According to r2SCAN, CaFeOSe in Pnma has a rms displacement along one axis at 298 K (Ca) of 0.098 Å, a rms displacement along one axis at 298 K (Fe) of 0.105 Å, a rms displacement along one axis at 298 K (O) of 0.096 Å and a rms displacement along one axis at 298 K (Se) of 0.097 Å.
According to r2SCAN, praseodymium(III) formate (Pr(HCO2)3) in R3m has a rms displacement along one axis at 298 K (Pr) of 0.076 Å, a rms displacement along one axis at 298 K (H) of 0.212 Å, a rms displacement along one axis at 298 K (C) of 0.111 Å and a rms displacement along one axis at 298 K (O) of 0.118 Å.
According to r2SCAN, CuAuGa4 in P4/mmm has a rms displacement along one axis at 298 K (Cu) of 0.104 Å, a rms displacement along one axis at 298 K (Au) of 0.109 Å and a rms displacement along one axis at 298 K (Ga) of 0.106 Å.
At the r2SCAN level, La4Cu4O4Se3S in P4mm shows a rms displacement along one axis at 298 K (La) of 0.076 Å, a rms displacement along one axis at 298 K (Cu) of 0.144 Å, a rms displacement along one axis at 298 K (O) of 0.084 Å, a rms displacement along one axis at 298 K (Se) of 0.095 Å and a rms displacement along one axis at 298 K (S) of 0.100 Å.